## alpha-cobalt metavanadate
r2SCAN+U results
lowest optical vibration at Γ: 146 cm⁻¹

## monoclinic NiMg5O6 [C2/m, No. 12]
r²SCAN results
lowest optical vibration at Γ: 236 cm⁻¹

## InGeTe3 [P-31m]
r2SCAN+rVV10 results
lowest optical vibration at Γ: 34 cm⁻¹
highest vibration at Γ, with the longitudinal shift: 286 cm⁻¹
largest principal static permittivity: 22.3

## tetragonal Mn5Sr5O13 [P4/m, No. 83]
r2SCAN+U results
lowest optical vibration at Γ: 94 cm⁻¹